crystal  case  method  remark  Hf 4f7/2 binding energy (referenced to the vacuum level of the adsorbate-free surface, calibrated to one measured line) [eV]
aminated monoclinic HfO2(001), with 3.8 bridging NH2 and 3.8 bridging OH per nm²  Hf atom (bonded to 4 N, and to O and N of the surface) of intact adsorbed Hf(NMe2)4, coverage 0.95 per nm²  PBEsol ΔSCF on r²SCAN+rVV10 geometries  its lab check passed, but had no case like this; the surface is metastable, as it has a lower form; its calibration, in a metal, may not carry over; at best metastable, as a reacted form is lower; less sure for a transition metal in a compound  19.57